Calculated properties

When RbMn2Br6 (C2/m) is calculated with r2SCAN+U+rVV10 shifted to the HSE06 gap, the refractive index at long wavelengths is 2.37, the electronic permittivity is 5.62, the refractive index at 589 nm is 1.94, the birefringence at long wavelengths is 1.199, the birefringence at 589 nm is 0.595 and the onset of direct absorption at 1 per μm is 0.74 eV. When WO<sub>2</sub>F<sub>2</sub> (Cmcm, #63) is calculated with r2SCAN+rVV10 shifted to the HSE06 gap, the refractive index at long wavelengths is 1.98, the electronic permittivity is 3.92, the refractive index at 589 nm is 2.03, the birefringence at long wavelengths is 0.310, the birefringence at 589 nm is 0.347 and the Abbe number is 29. When RuSe<sub>2</sub> (Pnnm, #58) is calculated with r2SCAN shifted to the HSE06 gap, the refractive index at long wavelengths is 3.82, the electronic permittivity is 14.6, the refractive index at 589 nm is 5.20, the birefringence at long wavelengths is 0.348, the birefringence at 589 nm is 0.993 and the onset of direct absorption at 1 per μm is 1.99 eV. We ran r2SCAN shifted to the HSE06 gap + SOC on K3BiBr6 (P21/c) and found that its refractive index at long wavelengths is 1.91, its electronic permittivity is 3.67, its refractive index at 589 nm is 2.02, its birefringence at long wavelengths is 0.009, its birefringence at 589 nm is 0.010 and its Abbe number is 10. When AlF3 (Pm-3m) is calculated with r2SCAN shifted to the HSE06 gap, the refractive index at long wavelengths is 1.34, the electronic permittivity is 1.81, the refractive index at 589 nm is 1.35, the Abbe number is 150, the onset of direct absorption at 1 per μm is 10.95 eV and the calculated onset above band gap is 0.83 eV. Experiment gives AlF3 (triclinic) a refractive index of 1.38 (at 589 nm). We ran r2SCAN+rVV10 shifted to the HSE06 gap on NaBiPaS<sub>4</sub> (Imma, #74) and found that its refractive index at long wavelengths is 2.37, its electronic permittivity is 5.59, its refractive index at 589 nm is 2.51, its birefringence at long wavelengths is 0.018, its birefringence at 589 nm is 0.037 and its onset of direct absorption at 1 per μm is 2.31 eV. When Cs(NH3)2NH2 (C2221) is calculated with r2SCAN+rVV10 shifted to the HSE06 gap, the refractive index at long wavelengths is 1.59, the electronic permittivity is 2.52, the refractive index at 589 nm is 1.61, the birefringence at long wavelengths is 0.067, the birefringence at 589 nm is 0.087 and the Abbe number is 32. When AgVO<sub>3</sub>·H<sub>2</sub>O (Pnma, #62) is calculated with r2SCAN+rVV10 shifted to the HSE06 gap, the refractive index at long wavelengths is 2.03, the electronic permittivity is 4.12, the refractive index at 589 nm is 2.11, the birefringence at long wavelengths is 0.147, the birefringence at 589 nm is 0.184 and the Abbe number is 15. We ran r2SCAN shifted to the HSE06 gap on Ba<sub>2</sub>ErPuO<sub>6</sub> (C2/m, #12) and found that its refractive index at long wavelengths is 2.01, its electronic permittivity is 4.04, its refractive index at 589 nm is 2.05, its birefringence at long wavelengths is 0.016, its birefringence at 589 nm is 0.017 and its Abbe number is 33. We ran r2SCAN shifted to the HSE06 gap on CaMgSi (Pnma, #62) and found that its refractive index at long wavelengths is 3.95, its electronic permittivity is 15.6, its refractive index at 589 nm is 5.13, its birefringence at long wavelengths is 0.202, its birefringence at 589 nm is 1.005 and its onset of direct absorption at 1 per μm is 1.09 eV. We ran r2SCAN+U shifted to the HSE06 gap on CrAsO4 (Imma) and found that its refractive index at long wavelengths is 1.84, its electronic permittivity is 3.39, its refractive index at 589 nm is 1.87, its birefringence at long wavelengths is 0.093, its birefringence at 589 nm is 0.097 and its Abbe number is 37. When HoP<sub>5</sub> (P2<sub>1</sub>/m, #11) is calculated with r2SCAN shifted to the HSE06 gap, the refractive index at long wavelengths is 3.32, the electronic permittivity is 11.0, the refractive index at 589 nm is 3.74, the birefringence at long wavelengths is 0.145, the birefringence at 589 nm is 0.440 and the onset of direct absorption at 1 per μm is 1.36 eV. When C<sub>17</sub>H<sub>13</sub>N<sub>3</sub>OS (P2<sub>1</sub>/m, #11) is calculated with r2SCAN+rVV10 shifted to the HSE06 gap, the refractive index at long wavelengths is 1.92, the electronic permittivity is 3.68, the refractive index at 589 nm is 2.05, the birefringence at long wavelengths is 0.549, the birefringence at 589 nm is 0.726 and the onset of direct absorption at 1 per μm is 2.72 eV. We ran r2SCAN shifted to the HSE06 gap on RbAc(SO<sub>4</sub>)<sub>2</sub> (P-1, #2) and found that its refractive index at long wavelengths is 1.65, its electronic permittivity is 2.72, its refractive index at 589 nm is 1.66, its birefringence at long wavelengths is 0.024, its birefringence at 589 nm is 0.025 and its Abbe number is 79. When C<sub>13</sub>H<sub>15</sub>ClN<sub>2</sub>O (P2<sub>1</sub>, #4) is calculated with r2SCAN+rVV10 shifted to the HSE06 gap, the refractive index at long wavelengths is 1.82, the electronic permittivity is 3.32, the refractive index at 589 nm is 1.89, the birefringence at long wavelengths is 0.405, the birefringence at 589 nm is 0.485 and the Abbe number is 14. We ran r2SCAN+U shifted to the HSE06 gap on CaNiO3 (P63mc) and found that its refractive index at long wavelengths is 2.41, its electronic permittivity is 5.80, its refractive index at 589 nm is 2.59, its birefringence at long wavelengths is 0.267, its birefringence at 589 nm is 0.315 and its Abbe number is 9.4. We ran r2SCAN shifted to the HSE06 gap on CdZr2TeO8 (Cmmm) and found that its refractive index at long wavelengths is 2.00, its electronic permittivity is 3.99, its refractive index at 589 nm is 2.04, its birefringence at long wavelengths is 0.104, its birefringence at 589 nm is 0.107 and its Abbe number is 37. When Ba<sub>2</sub>CeZnSe<sub>5</sub> (Cmc2<sub>1</sub>, #36) is calculated with r2SCAN+rVV10 shifted to the HSE06 gap, the refractive index at long wavelengths is 2.52, the electronic permittivity is 6.33, the refractive index at 589 nm is 2.91, the birefringence at long wavelengths is 0.128, the birefringence at 589 nm is 0.208 and the onset of direct absorption at 1 per μm is 1.95 eV. We ran r2SCAN shifted to the HSE06 gap on AgCuHgSiSe<sub>4</sub> (I-4, #82) and found that its refractive index at long wavelengths is 3.03, its electronic permittivity is 9.20, its refractive index at 589 nm is 3.21, its birefringence at long wavelengths is 0.111, its birefringence at 589 nm is 0.088 and its onset of direct absorption at 1 per μm is 0.87 eV. We ran r2SCAN shifted to the HSE06 gap on YCoS<sub>3</sub> (Pnma, #62) and found that its refractive index at long wavelengths is 3.67, its electronic permittivity is 13.5, its refractive index at 589 nm is 3.71, its birefringence at long wavelengths is 0.609, its birefringence at 589 nm is 0.189 and its onset of direct absorption at 1 per μm is 1.15 eV. We ran r2SCAN+U shifted to the HSE06 gap on Co<sub>5</sub>RhO<sub>8</sub> (R-3m, #166) and found that its refractive index at long wavelengths is 2.40, its electronic permittivity is 5.78, its refractive index at 589 nm is 2.54, its birefringence at long wavelengths is 0.054, its birefringence at 589 nm is 0.068 and its Abbe number is 13. We ran r2SCAN+rVV10 shifted to the HSE06 gap on Ag<sub>3</sub>AsSe<sub>4</sub> (Pmn2<sub>1</sub>, #31) and found that its refractive index at long wavelengths is 3.10, its electronic permittivity is 9.63, its refractive index at 589 nm is 3.66, its birefringence at long wavelengths is 0.080, its birefringence at 589 nm is 0.802 and its onset of direct absorption at 1 per μm is 1.04 eV. We ran r2SCAN+rVV10 shifted to the HSE06 gap on BaAsH (P21/m) and found that its refractive index at long wavelengths is 2.53, its electronic permittivity is 6.38, its refractive index at 589 nm is 2.86, its birefringence at long wavelengths is 0.077, its birefringence at 589 nm is 0.087 and its onset of direct absorption at 1 per μm is 1.67 eV. When HgSc2S4 (Fd-3m, #227) is calculated with r2SCAN shifted to the HSE06 gap, the refractive index at long wavelengths is 2.69, the electronic permittivity is 7.26, the refractive index at 589 nm is 2.83, the onset of direct absorption at 1 per μm is 1.15 eV, the calculated onset above band gap is 0.03 eV and the onset of direct absorption at 10 per μm is 3.21 eV.